Computed values

Formula; Symmetry; Functional; Result
Sr2ZnAsP; Cmc21; r2SCAN+rVV10; "hole mass along the a-axis 0.20 mₑ; mh* along b 1.1 mₑ; effective hole mass along the crystallographic c axis 1.3 mₑ"
hexagonal ordered Na3Sb0.5P0.5; #187; r2SCAN+rVV10; "ab-plane hole mass 0.91 mₑ; effective hole mass along the crystallographic c axis 28 mₑ"
KFe3(HAsO4)2(AsO4)2; C2/c; r2SCAN+U; "effective mass of holes at 7° to the c-axis 9.1 mₑ; mh* along b 17 mₑ; hole effective mass at 7° from the a* axis 49 mₑ"
orthorhombic LaMnGaO5; #55; r2SCAN+U; "mh* along b 1.7 mₑ; effective hole mass along the crystallographic c axis 3.3 mₑ; hole mass along the a-axis 9.6 mₑ"
tetragonal Cd2UF8; #121; r2SCAN+U; "ab-plane hole mass 34 mₑ; effective hole mass along the crystallographic c axis 46 mₑ"
monoclinic K2NaPaO4; #10; DFT-r2SCAN; "hole band mass in a direction inclined at 10° to [100] 3.4 mₑ; mh* along b 5.4 mₑ; hole effective mass mh* at 10° from the (001) normal 15 mₑ"
orthorhombic SrMnO(BO3); #62; r2SCAN+U; "effective hole mass along the crystallographic c axis 1.5 mₑ; mh* along b 1.7 mₑ; hole mass along the a-axis 4.7 mₑ"
rhombohedral Sr2AgN; #166; r2SCAN+rVV10; "ab-plane hole mass 0.53 mₑ; effective hole mass along the crystallographic c axis 1.6 mₑ"